Relaxed structures from a DFT study of Ge on C's site at the Frank partial of interstitial type in C (Fd-3m)

They can include metastable forms and reference structures, such as a clean host or a free molecule. Learned potentials proposed many of the starting structures, and made any amorphous part.

The defect in the dipole's cell (C623Ge, charge -2), relaxed in r2SCAN:
624
Lattice="13.1884 -13.3421 0.0001 13.2961 13.3421 0.0001 0 0 10.0687" pbc="T T T"
C 16.673 -8.167 0.006
C 16.701 -6.646 0.032
C 12.281 -6.469 0.007
C 9.332 -6.062 -0.001
C 13.756 -5.974 0.023
C 9.316 -4.499 0.025
C 10.793 -3.917 0.045
C 18.382 2.196 0.016
C 15.327 3.944 0.033
C 12.345 4.422 0.046
C 16.793 4.584 0.006
C 12.351 5.964 0.02
C 13.826 6.474 0.003
C 9.41 6.615 0.032
C 9.436 8.143 0.009
C 18.186 -6.278 0.057
C 18.212 -4.724 0.075
C 13.766 -4.438 0.051
C 19.696 -4.369 0.081
C 15.257 -3.98 0.069
C 19.753 -2.818 0.103
C 15.278 -2.423 0.099
C 10.786 -2.348 0.079
C 16.768 -1.961 0.126
C 7.783 -1.936 0.083
C 12.292 -1.824 0.088
C 12.306 -0.254 0.114
C 13.809 0.25 0.113
C 13.835 1.823 0.08
C 9.325 1.916 0.127
C 10.83 2.384 0.096
C 15.353 2.361 0.063
C 6.371 2.733 0.093
C 10.849 3.948 0.065
C 6.426 4.309 0.074
C 7.904 4.675 0.071
C 7.929 6.234 0.055
C 16.63 -0.367 0.166
C 9.331 0.302 0.191
C 7.853 -0.168 0.293
Ge 18.348 0.305 0.366
C 5.326 -0.898 1.007
C 3.871 -0.719 1.073
C 22.225 -0.711 1.109
C 3.861 0.714 1.095
C 22.207 0.729 1.087
C 20.76 0.926 1.077
C 2.525 1.257 1.145
C 12.984 -12.578 1.161
C 15.844 -10.59 1.206
C 11.577 -10.531 1.192
C 13 -10.013 1.206
C 8.639 -8.681 1.216
C 13.01 -8.5 1.234
C 10.091 -8.064 1.23
C 14.471 -8.023 1.249
C 7.141 -6.28 1.237
C 7.119 -4.732 1.242
C 4.117 -3.124 1.188
C 21.953 -3.125 1.235
C 23.443 -2.759 1.211
C 5.548 -2.381 1.181
C 23.562 -1.255 1.151
C 24.897 1.275 1.156
C 20.558 2.435 1.189
C 4.154 3.107 1.226
C 21.983 3.157 1.19
C 19.007 4.816 1.234
C 18.979 6.353 1.233
C 16.034 6.575 1.249
C 11.633 8.014 1.249
C 16.012 8.097 1.228
C 13.091 8.502 1.233
C 17.471 8.726 1.215
C 13.093 10.017 1.205
C 14.514 10.543 1.19
C 14.481 12.076 1.153
C 13.098 12.584 1.16
C 17.394 -8.738 1.262
C 18.915 -6.874 1.316
C 10.074 -6.532 1.254
C 14.489 -6.504 1.277
C 15.976 -6.076 1.295
C 11.542 -5.967 1.271
C 20.419 -4.97 1.318
C 15.997 -4.531 1.322
C 11.538 -4.421 1.299
C 17.491 -4.118 1.341
C 8.569 -4.026 1.288
C 13.027 -3.907 1.314
C 8.538 -2.413 1.331
C 13.037 -2.35 1.343
C 10.039 -1.832 1.348
C 16.101 1.863 1.334
C 13.087 2.344 1.336
C 17.609 2.585 1.297
C 13.088 3.901 1.309
C 8.626 4.08 1.338
C 17.529 4.134 1.264
C 14.579 4.433 1.29
C 10.115 4.501 1.319
C 5.699 4.92 1.312
C 14.568 5.982 1.266
C 10.136 6.051 1.294
C 11.619 6.491 1.275
C 7.203 6.827 1.317
C 8.717 8.712 1.267
C 17.528 -2.528 1.383
C 19.058 -2.167 1.449
C 14.541 -1.864 1.363
C 14.54 -0.277 1.401
C 10.066 -0.237 1.412
C 16.032 0.211 1.422
C 11.563 0.271 1.382
C 11.574 1.844 1.355
C 7.089 2.086 1.423
C 8.589 2.491 1.376
C 7.121 0.432 1.665
C 19.079 -0.562 1.858
C 5.729 -0.065 2.157
C 20.393 0.059 2.237
C 4.631 1.046 2.343
C 13.662 -12.067 2.422
C 3.351 -2.721 2.434
C 3.243 -1.237 2.362
C 21.483 -1.05 2.373
C 1.852 -0.751 2.398
C 24.241 -0.751 2.413
C 1.845 0.755 2.406
C 24.232 0.759 2.406
C 22.842 1.25 2.378
C 22.744 2.741 2.438
C 12.425 12.072 2.424
C 13.705 -10.531 2.459
C 15.15 -10.053 2.471
C 10.858 -10.035 2.456
C 15.189 -8.557 2.502
C 10.834 -8.53 2.483
C 16.673 -8.167 2.523
C 12.282 -7.993 2.498
C 7.878 -6.717 2.496
C 16.702 -6.644 2.549
C 12.282 -6.469 2.524
C 9.332 -6.061 2.517
C 13.757 -5.974 2.54
C 9.316 -4.498 2.543
C 6.382 -4.303 2.488
C 6.322 -2.751 2.477
C 21.249 -2.534 2.494
C 18.392 2.197 2.517
C 4.862 2.513 2.478
C 19.782 2.849 2.466
C 19.757 4.392 2.483
C 16.798 4.565 2.534
C 21.195 5.096 2.481
C 12.351 5.964 2.538
C 16.776 6.116 2.514
C 13.826 6.474 2.521
C 9.41 6.615 2.55
C 18.243 6.781 2.494
C 13.819 8 2.496
C 9.436 8.143 2.526
C 18.216 8.31 2.481
C 10.915 8.546 2.504
C 15.266 8.553 2.481
C 10.949 10.048 2.475
C 15.235 10.052 2.453
C 12.389 10.533 2.46
C 18.187 -6.275 2.573
C 18.214 -4.718 2.593
C 13.768 -4.437 2.568
C 19.698 -4.365 2.603
C 15.259 -3.979 2.586
C 10.793 -3.916 2.563
C 19.752 -2.806 2.631
C 15.28 -2.424 2.617
C 10.786 -2.348 2.597
C 7.783 -1.937 2.6
C 12.292 -1.823 2.606
C 12.305 -0.254 2.635
C 13.806 0.249 2.638
C 13.834 1.822 2.6
C 9.325 1.916 2.644
C 10.83 2.384 2.614
C 15.351 2.358 2.584
C 6.371 2.733 2.61
C 10.85 3.948 2.583
C 15.328 3.939 2.555
C 6.426 4.308 2.591
C 12.345 4.422 2.564
C 7.904 4.674 2.588
C 7.929 6.232 2.573
C 16.77 -1.977 2.653
C 16.799 -0.393 2.743
C 9.331 0.302 2.708
C 7.853 -0.168 2.811
C 18.265 -0.134 2.955
C 5.326 -0.898 3.524
C 20.753 0.902 3.548
C 3.871 -0.719 3.59
C 22.239 -0.713 3.635
C 3.861 0.714 3.612
C 22.216 0.729 3.614
C 12.986 -12.578 3.679
C 15.844 -10.59 3.723
C 11.579 -10.531 3.709
C 13.001 -10.013 3.723
C 8.637 -8.686 3.732
C 10.09 -8.065 3.747
C 4.117 -3.124 3.705
C 23.445 -2.76 3.731
C 5.548 -2.381 3.698
C 23.57 -1.257 3.675
C 2.525 1.257 3.662
C 24.901 1.275 3.675
C 20.547 2.415 3.69
C 4.154 3.107 3.743
C 21.978 3.151 3.705
C 16.011 8.097 3.744
C 17.471 8.726 3.732
C 13.094 10.017 3.723
C 14.514 10.543 3.707
C 14.482 12.076 3.67
C 13.1 12.584 3.679
C 17.394 -8.739 3.779
C 13.01 -8.5 3.751
C 14.471 -8.023 3.766
C 18.915 -6.874 3.832
C 10.074 -6.533 3.771
C 14.49 -6.504 3.794
C 7.14 -6.284 3.754
C 15.975 -6.077 3.813
C 11.542 -5.967 3.788
C 20.419 -4.973 3.835
C 7.119 -4.734 3.759
C 15.997 -4.534 3.84
C 11.539 -4.421 3.816
C 8.569 -4.027 3.805
C 13.029 -3.906 3.831
C 21.954 -3.126 3.753
C 8.537 -2.414 3.848
C 16.115 1.84 3.84
C 17.615 2.479 3.798
C 13.089 3.901 3.827
C 17.544 4.095 3.797
C 14.58 4.431 3.808
C 10.115 4.501 3.837
C 19.003 4.8 3.753
C 5.699 4.919 3.828
C 14.568 5.982 3.783
C 10.136 6.05 3.811
C 18.978 6.345 3.753
C 11.619 6.49 3.792
C 16.033 6.575 3.766
C 7.204 6.825 3.833
C 11.633 8.014 3.767
C 13.091 8.502 3.75
C 8.718 8.711 3.785
C 17.488 -4.127 3.863
C 17.523 -2.549 3.907
C 13.04 -2.349 3.86
C 14.548 -1.861 3.877
C 10.038 -1.832 3.865
C 14.562 -0.28 3.902
C 10.065 -0.237 3.93
C 16.069 0.215 3.933
C 11.563 0.27 3.9
C 11.574 1.843 3.873
C 7.088 2.086 3.94
C 13.089 2.343 3.855
C 8.589 2.491 3.893
C 8.626 4.08 3.856
C 19.032 -2.171 3.982
C 18.968 -0.526 4.247
C 7.121 0.432 4.183
C 5.728 -0.065 4.674
C 20.356 0.058 4.696
C 13.662 -12.067 4.94
C 3.243 -1.237 4.88
C 21.458 -1.054 4.878
C 1.853 -0.751 4.916
C 24.244 -0.752 4.933
C 1.846 0.755 4.924
C 24.233 0.759 4.924
C 4.631 1.046 4.86
C 22.843 1.251 4.893
C 12.426 12.071 4.944
C 13.705 -10.531 4.976
C 15.15 -10.054 4.988
C 10.859 -10.035 4.972
C 15.189 -8.558 5.019
C 10.835 -8.529 5
C 16.673 -8.168 5.04
C 12.283 -7.992 5.015
C 7.873 -6.725 5.012
C 12.283 -6.467 5.041
C 9.331 -6.065 5.034
C 6.382 -4.303 5.005
C 6.322 -2.751 4.993
C 3.351 -2.721 4.951
C 21.243 -2.538 5.006
C 4.862 2.513 4.995
C 22.744 2.742 4.953
C 19.788 2.796 4.983
C 19.737 4.361 4.998
C 16.799 4.567 5.042
C 21.191 5.08 4.997
C 16.775 6.117 5.024
C 13.826 6.474 5.037
C 18.242 6.781 5.009
C 13.819 8 5.013
C 9.436 8.142 5.044
C 18.216 8.31 4.997
C 10.916 8.545 5.022
C 15.266 8.552 4.997
C 10.95 10.047 4.993
C 15.235 10.052 4.971
C 12.39 10.533 4.978
C 16.701 -6.646 5.066
C 18.186 -6.28 5.09
C 13.759 -5.972 5.057
C 18.213 -4.727 5.109
C 9.315 -4.5 5.06
C 13.77 -4.433 5.085
C 19.696 -4.372 5.114
C 15.265 -3.973 5.103
C 10.793 -3.918 5.079
C 19.744 -2.815 5.145
C 15.289 -2.408 5.135
C 10.786 -2.348 5.113
C 7.782 -1.937 5.117
C 12.293 -1.824 5.122
C 12.31 -0.255 5.148
C 13.822 0.248 5.149
C 13.842 1.82 5.116
C 18.346 2.015 5.081
C 10.83 2.384 5.13
C 15.362 2.352 5.101
C 6.371 2.732 5.127
C 10.85 3.948 5.1
C 15.332 3.936 5.069
C 6.426 4.308 5.108
C 12.345 4.422 5.081
C 7.904 4.674 5.105
C 12.351 5.963 5.055
C 7.93 6.231 5.089
C 9.411 6.614 5.067
C 16.79 -1.957 5.17
C 16.787 -0.326 5.243
C 9.33 0.302 5.225
C 9.325 1.915 5.161
C 7.852 -0.168 5.327
C 18.256 0.104 5.379
C 5.326 -0.898 6.041
C 3.871 -0.719 6.107
C 22.221 -0.713 6.144
C 3.861 0.713 6.13
C 22.208 0.728 6.12
C 20.75 0.913 6.051
C 12.985 -12.578 6.197
C 15.844 -10.59 6.241
C 11.578 -10.531 6.226
C 13.001 -10.013 6.24
C 8.638 -8.685 6.249
C 4.117 -3.124 6.222
C 23.442 -2.76 6.246
C 5.548 -2.381 6.215
C 23.56 -1.257 6.188
C 2.525 1.256 6.18
C 24.899 1.275 6.193
C 20.555 2.423 6.21
C 21.98 3.153 6.221
C 17.471 8.726 6.248
C 13.094 10.017 6.24
C 14.514 10.544 6.224
C 14.482 12.076 6.188
C 13.1 12.584 6.197
C 17.393 -8.739 6.296
C 13.01 -8.5 6.268
C 10.09 -8.065 6.263
C 14.471 -8.024 6.283
C 18.915 -6.877 6.349
C 10.074 -6.533 6.288
C 14.489 -6.505 6.311
C 7.14 -6.284 6.27
C 15.974 -6.079 6.329
C 11.542 -5.968 6.304
C 20.418 -4.977 6.348
C 7.119 -4.734 6.275
C 11.538 -4.421 6.332
C 8.569 -4.027 6.322
C 13.029 -3.907 6.348
C 21.951 -3.126 6.268
C 17.607 2.508 6.333
C 4.154 3.107 6.26
C 13.089 3.901 6.342
C 17.539 4.103 6.289
C 14.58 4.431 6.323
C 19.003 4.802 6.264
C 5.699 4.918 6.346
C 14.568 5.981 6.299
C 10.136 6.05 6.328
C 18.978 6.346 6.265
C 11.619 6.49 6.31
C 16.034 6.574 6.28
C 7.204 6.823 6.349
C 11.633 8.014 6.284
C 16.011 8.097 6.26
C 13.091 8.502 6.267
C 8.716 8.71 6.3
C 15.996 -4.535 6.355
C 17.487 -4.128 6.374
C 17.526 -2.545 6.411
C 8.537 -2.414 6.364
C 13.039 -2.35 6.375
C 19.041 -2.17 6.443
C 14.546 -1.863 6.393
C 10.038 -1.832 6.381
C 14.562 -0.28 6.42
C 10.065 -0.237 6.444
C 11.562 0.27 6.414
C 11.574 1.843 6.388
C 16.113 1.847 6.379
C 13.088 2.343 6.37
C 8.589 2.491 6.41
C 8.626 4.08 6.373
C 10.115 4.501 6.354
C 16.072 0.215 6.463
C 7.088 2.086 6.457
C 18.965 -0.464 6.714
C 7.121 0.432 6.7
C 5.729 -0.066 7.191
C 20.339 0.083 7.194
C 3.244 -1.237 7.397
C 21.444 -1.049 7.388
C 1.853 -0.751 7.433
C 24.238 -0.752 7.446
C 1.846 0.755 7.441
C 24.227 0.759 7.439
C 4.631 1.046 7.377
C 22.834 1.25 7.408
C 13.662 -12.067 7.458
C 13.705 -10.531 7.493
C 15.149 -10.054 7.505
C 10.857 -10.035 7.489
C 15.188 -8.558 7.537
C 10.834 -8.53 7.517
C 12.281 -7.994 7.532
C 7.879 -6.717 7.529
C 6.382 -4.303 7.521
C 6.322 -2.751 7.51
C 3.351 -2.721 7.468
C 21.239 -2.538 7.519
C 4.862 2.513 7.512
C 22.741 2.742 7.47
C 19.784 2.848 7.497
C 19.759 4.392 7.513
C 21.195 5.096 7.513
C 16.776 6.116 7.538
C 18.243 6.78 7.524
C 13.819 8 7.529
C 18.217 8.309 7.513
C 10.915 8.545 7.538
C 15.266 8.553 7.514
C 10.948 10.047 7.509
C 15.235 10.052 7.487
C 12.388 10.533 7.494
C 12.423 12.072 7.459
C 16.672 -8.168 7.557
C 16.7 -6.647 7.583
C 12.281 -6.47 7.558
C 18.185 -6.279 7.606
C 9.332 -6.061 7.55
C 13.755 -5.976 7.574
C 18.211 -4.726 7.623
C 9.316 -4.498 7.577
C 13.766 -4.44 7.601
C 19.694 -4.372 7.62
C 15.255 -3.984 7.619
C 10.793 -3.917 7.596
C 19.745 -2.821 7.639
C 15.276 -2.431 7.649
C 10.786 -2.348 7.629
C 7.783 -1.937 7.634
C 12.291 -1.824 7.637
C 13.834 1.821 7.632
C 18.393 2.209 7.57
C 10.83 2.384 7.647
C 15.351 2.358 7.619
C 6.371 2.732 7.644
C 10.85 3.948 7.617
C 15.328 3.939 7.585
C 6.426 4.308 7.626
C 12.345 4.422 7.597
C 16.798 4.564 7.555
C 7.904 4.674 7.623
C 12.351 5.963 7.572
C 7.929 6.232 7.606
C 13.825 6.474 7.554
C 9.41 6.614 7.584
C 9.436 8.142 7.56
C 16.764 -1.988 7.681
C 12.304 -0.255 7.66
C 13.804 0.247 7.659
C 9.331 0.302 7.742
C 9.325 1.916 7.678
C 16.78 -0.399 7.764
C 7.853 -0.168 7.844
C 18.248 -0.133 7.901
C 5.326 -0.898 8.558
C 3.871 -0.719 8.624
C 3.861 0.713 8.647
C 22.196 0.73 8.636
C 20.73 0.911 8.557
C 12.984 -12.579 8.713
C 11.577 -10.532 8.743
C 4.117 -3.124 8.739
C 5.548 -2.381 8.732
C 23.558 -1.256 8.701
C 22.22 -0.712 8.655
C 2.525 1.256 8.697
C 24.896 1.275 8.708
C 20.549 2.429 8.725
C 21.978 3.154 8.738
C 14.514 10.543 8.741
C 14.481 12.076 8.705
C 13.098 12.584 8.713
C 15.844 -10.59 8.758
C 13 -10.013 8.757
C 8.638 -8.682 8.765
C 17.393 -8.739 8.814
C 13.009 -8.501 8.785
C 10.09 -8.065 8.781
C 14.47 -8.025 8.8
C 10.074 -6.532 8.805
C 14.487 -6.507 8.828
C 7.141 -6.28 8.787
C 15.972 -6.081 8.847
C 11.541 -5.968 8.822
C 7.119 -4.732 8.792
C 11.537 -4.422 8.85
C 8.569 -4.026 8.839
C 21.951 -3.127 8.782
C 23.441 -2.759 8.761
C 17.616 2.55 8.821
C 4.154 3.107 8.777
C 17.535 4.122 8.817
C 14.579 4.434 8.84
C 19.007 4.813 8.782
C 14.567 5.983 8.815
C 10.136 6.051 8.846
C 18.979 6.351 8.784
C 11.619 6.491 8.827
C 16.033 6.576 8.796
C 11.633 8.014 8.801
C 16.011 8.097 8.776
C 13.091 8.502 8.784
C 8.716 8.711 8.816
C 17.471 8.726 8.765
C 13.093 10.017 8.757
C 18.915 -6.874 8.866
C 20.418 -4.971 8.864
C 15.992 -4.541 8.873
C 17.481 -4.134 8.894
C 13.026 -3.909 8.865
C 17.515 -2.568 8.928
C 8.538 -2.413 8.882
C 13.036 -2.353 8.892
C 14.538 -1.867 8.906
C 10.039 -1.832 8.899
C 14.534 -0.28 8.917
C 16.017 0.201 8.949
C 11.563 0.271 8.931
C 11.573 1.844 8.906
C 16.105 1.85 8.877
C 13.086 2.344 8.887
C 8.589 2.491 8.927
C 13.088 3.901 8.859
C 8.626 4.08 8.89
C 10.115 4.501 8.871
C 5.699 4.919 8.863
C 7.203 6.827 8.866
C 19.043 -2.216 8.966
C 10.066 -0.237 8.962
C 7.089 2.086 8.974
C 19.05 -0.714 9.06
C 7.121 0.432 9.217
C 5.729 -0.066 9.708
C 20.336 -0.015 9.651
C 3.243 -1.237 9.914
C 21.458 -1.06 9.909
C 1.852 -0.751 9.95
C 4.631 1.046 9.894
C 22.831 1.251 9.923
C 13.661 -12.067 9.974
C 13.704 -10.531 10.01
C 15.149 -10.054 10.023
C 10.857 -10.035 10.006
C 10.834 -8.53 10.034
C 12.282 -7.993 10.049
C 7.877 -6.718 10.047
C 6.382 -4.302 10.039
C 6.322 -2.75 10.028
C 3.351 -2.721 9.985
C 21.246 -2.542 10.037
C 24.238 -0.751 9.962
C 1.845 0.755 9.958
C 24.225 0.76 9.955
C 4.862 2.513 10.03
C 22.741 2.743 9.987
C 19.802 2.853 10.017
C 19.755 4.39 10.033
C 21.195 5.093 10.032
C 18.243 6.785 10.043
C 13.819 8 10.047
C 18.216 8.312 10.031
C 15.266 8.551 10.032
C 10.948 10.048 10.025
C 15.235 10.051 10.005
C 12.388 10.533 10.011
C 12.423 12.072 9.975
C 15.188 -8.558 10.054
C 16.773 6.125 10.057
C 10.915 8.546 10.055
